Computed values

compound  symmetry  case  theory  remark  result
monoclinic Mg₅MnS₆ (magnesium manganese sulfide)  C2/m, #12  neutral fluorine interstitial defect, 36-atom cell  PBEsol+DMFT  -  maximum PM-phase persistent d-shell moment 4.801 μ_B; maximum instantaneous local moment of a d shell 4.821 μ_B
HfTi₂Te₆ (hafnium titanium telluride)  -  substitutional bismuth impurity at the titanium site in a sheet, 1 in 8  r2SCAN  -  lattice parameter a 6.798 angstrom; z_max − z_min of the atomic positions 3.555 angstrom; average bond length at the dopant site (6 nearest neighbors) 3.070 angstrom; relative change in area per atom 2.558 %
rhombohedral intermetallic Sc₄Pd₂AgIn  R3̄m, #166  -  r²SCAN+D3(BJ)-ATM+SOC  -  electronic DOS in a window of about ±0.4 eV centered on the Fermi energy 0.705 states/eV per atom
tetragonal intermetallic Ru₃RhAl₄  P4/mmm, #123  (110) slab, 6.3 Å film  r2SCAN  -  electronic DOS in a window of about ±0.2 eV centered on the Fermi energy 0.708 states/eV per atom
orthorhombic Si₄GeSn₃  Amm2, #38  neutral vacant germanium site, 32-atom cell, from the pure elements  mBEEF  doubtful: it includes the strain energy of another functional's geometry  energy of formation 1.91 eV
orthorhombic intermetallic PtPdAl  Pnma, #62  substitutional mercury impurity at the aluminum site, 1 in 8  SG4  -  substitution energy 2.60 eV
monoclinic TaWSi₄ (tantalum tungsten silicide)  C2/m, #12  substitutional antimony impurity at the silicon site (next to 5 Si, 4 Ta and 1 W), 1 in 24  r2SCAN  -  lattice parameter a 12.64 angstrom; b-axis length 3.265 angstrom; c lattice constant 8.638 angstrom; average bond length at the dopant site (10 nearest neighbors) 2.735 angstrom; relative change in volume per atom 1.810 %
orthorhombic intermetallic La₄GaSn₃  Pmm2, #25  substitutional lead impurity at the tin site (site 2 of 3), 1 in 12  WC  -  electronic DOS in a window of about ±0.4 eV centered on the Fermi energy 0.857 states/eV per atom
monoclinic Cs₂TeO₂F₄  C2/m, #12  (010) slab, 9.4 Å film  r²SCAN+D4  -  ionisation energy 6.34 eV
tetragonal intermetallic CaIrSn₃  I4mm, #107  (100) slab, 7.1 Å film  r²SCAN+SOC  doubtful: the cells may differ in a second way, such as a distortion that only some of them made, so their differences needn't come from the stated change  γ_surf 0.73 J/m²
monoclinic Hf₃Ta₄NbC₈ (hafnium tantalum niobium carbide)  Cm, #8  neutral vacant hafnium site (site 3 of 3), 48-atom cell  r2SCAN  -  mean outward relaxation of the nearest neighbours around the defect 0.073 angstrom; maximum change in position of a host atom 0.087 angstrom
Mg4TeS3  Cm  -  PBEsol  doubtful  orientationally averaged effective hole mass (harmonic average) 0.607 m_0
Sr3AlO  Pm-3m  neutral Al vacancy, 40-atom cell, from the pure elements  MACE-MPA-0 (machine-learned potential)  -  energy of formation 0.98 eV
cubic Zr₃TaN (zirconium tantalum nitride)  Pm3̄m, #221  -  r2SCAN  -  electronic DOS in a window of about ±0.4 eV centered on the Fermi energy 0.622 states/eV per atom
Mn2HfZr2S8  C2/m  -  PET-OMat-S (machine-learned potential)  -  vt (polycrystal) 2.333 km/s; Debye temperature from elastic constants 278.6 K
tetragonal CaNiCN  P4/nmm, #129  (100) slab, 8.6 Å film  LDA  -  work function Φ 3.22 eV
rhombohedral intermetallic BaMg₂Au  R3m, #160  (112̄0) slab, 9.6 Å film  AM05  -  calculated band-gap energy 0.00 eV
tetragonal PtPd₅As (platinum palladium arsenide)  P4/mmm, #123  substitutional silicon impurity at the arsenic site, 1 in 4  r²SCAN+SOC  -  electronic DOS in a window of about ±0.4 eV centered on the Fermi energy 0.693 states/eV per atom
trigonal intermetallic LuAuIn  P31m, #157  substitutional cadmium impurity at the gold site (next to 3 In and 6 Lu), 1 in 9  MACE-MPA-0 (machine-learned potential)  -  substitution energy 1.35 eV
orthorhombic V₃B₄ (vanadium boride)  Immm, #71  (010) slab, 7.5 Å film  HISS  -  electronic DOS in a window of about ±0.2 eV centered on the Fermi energy 0.264 states/eV per atom
monoclinic intermetallic ScFe₆Ga₆  C2/m, #12  substitutional mercury impurity at the gallium site (site 2 of 3), 1 in 12  PBEsol  doubtful: it relaxed to a cell whose proportions differ from the given one's by over 8%  electronic DOS in a window of about ±0.4 eV centered on the Fermi energy 0.554 states/eV per atom; spin polarisation of the electronic states near the Fermi level -23.20 %; net spin magnetization integrated over the cell 21.58 μ_B; largest single-site spin moment (m_max) 1.971 μ_B
RuRhPt2Al4  P4mm  -  r2SCAN  -  lattice parameter a 3.072 angstrom; c lattice constant 11.68 angstrom
trigonal intermetallic MnNi₃Ga₂  P3̄m1, #164  -  r²SCAN-L  -  net spin moment 0.68 μB per atom
rhombohedral SbSeCl  R3̄m, #166  substitutional tin impurity at the antimony site, 1 in 8  PET-OMat-S+D3(BJ) (machine-learned potential)  -  substitution energy -0.22 eV
tetragonal platinum (Pt)  I4/mmm, #139  beryllium on a lattice site, 1 in 36  HSE06  -  electronic DOS in a window of about ±0.4 eV centered on the Fermi energy 1.053 states/eV per atom
orthorhombic intermetallic ZrIr₆Al₅  Cmmm, #65  (010) slab, 12.5 Å film  MACE-MPA-0 (machine-learned potential)  -  γ_surf 1.85 J/m²
Mg2Ga  R32  (10-10) surface, 4.6 Å film  HSE06  doubtful: it includes the strain energy of another functional's geometry  γ_surf 0.74 J/m²
trigonal WMo₂S₃Se₃  P3m1, #156  neutral antisite sulfur on the molybdenum sublattice (next to 3 S and 3 Se), 36-atom cell  HSE06+D3(BJ)  -  calculated E_gap (HOMO-LUMO) 0.324 eV; largest single-site spin moment (m_max) 0.261 μ_B
rhombohedral SrCaNI  R3̄m, #166  (112̄0) slab, 5.8 Å film  HSE06  -  γ_surf 0.61 J/m²
orthorhombic Rb₂PdSe₂ (rubidium palladium selenide)  Immm, #71  -  HSE06  -  calculated largest spacing between adjacent energy levels near the Fermi level 1.815 eV; calculated E_gap (HOMO-LUMO) 1.815 eV
monoclinic intermetallic Ni₇Zn₃  C2/m, #12  substitutional aluminum impurity at the nickel site (site 2 of 4), 7.14% Al  PBEsol  -  electronic DOS in a window of about ±0.4 eV centered on the Fermi energy 1.003 states/eV per atom; spin polarisation of the electronic states near the Fermi level -7.05 %; net spin magnetization integrated over the cell 0.826 μ_B; largest single-site spin moment (m_max) 0.109 μ_B
GeSi5  R32  (0001) surface, 12.7 Å film, hydrogen-capped  HISS  -  calculated min. direct gap 2.161 eV